DFT results

hybrid DFT (HSE06) run on AlN (aluminium nitride), pair made of the Al vacancy and a Sc dopant on an Al site, charge 0, spin 3/2, about Cs symmetry, nucleus: Sc with 4 N at 2.00 to 2.11 Å, part of the defect, 4.44 Å from the atom with the most spin (remark: transition-metal guests' couplings missed their lab check) finished: smallest-magnitude principal value of the ⁴⁵Sc hyperfine tensor = -1.89 MHz, scandium-45 principal hyperfine parameter of second-largest magnitude = -4.70 MHz, scandium-45 principal hyperfine parameter of greatest magnitude = -4.83 MHz, core-polarisation contribution to A_iso(⁴⁵Sc) = 0.36 MHz